When Cd1 O6 Sn2 Zn1 in No. 146 (applied [11$\bar{2}$0]–[0001] shear of +4.5%) is calculated with DFT (PBE), the mean electron mass is 0.16 electron masses.

When Cl9 K3 Mo2 in No. 194 is calculated with DFT (PBE), the mean electron mass is 2.31 electron masses.

When Cd1 Pb1 S1 Se1 in No. 25 is calculated with r2SCAN meta-GGA, the mean electron mass is 0.45 electron masses.

When Al3 As5 In2 in No. 160 (+3% (0001) biaxial strain) is calculated with DFT-LDA, the mean electron mass is 0.04 electron masses.

When Li3LaPSb in P3m1 is calculated with DFT (PBE), the mean electron mass is 0.35 electron masses.

When C1 Ge1 in No. 166 (under an applied pressure of 1.5 GPa) is calculated with DFT-LDA, the mean electron mass is 0.28 electron masses.

When Hf1 Se4 Zr1 in No. 11 (ε = -3% along [100], all other strain components zero) is calculated with DFT (PBEsol), the mean electron mass is 0.32 electron masses.

When Pb3SnTi2O9 in Cmmm is calculated with r2SCAN meta-GGA (remark: doubtful), the mean electron mass is 1.31 electron masses.

We ran DFT-LDA on Mo1 Se3 Te1 W1 in No. 156 (-0.75% axial strain in the [11$\bar{2}$0] direction) (remark: doubtful) and found that its mean electron mass is 0.52 electron masses.

We ran r2SCAN meta-GGA on MgCdZnO3 in P21 and found that its mean electron mass is 0.25 electron masses.

We ran DFT (PBE) on Br1 Cu1 I1 K1 in No. 160 (under an applied pressure of 1.5 GPa) and found that its mean electron mass is 0.24 electron masses.

We ran vdW-DF-C09 on Ta3VS10 in Pm and found that its mean electron mass is 0.94 electron masses.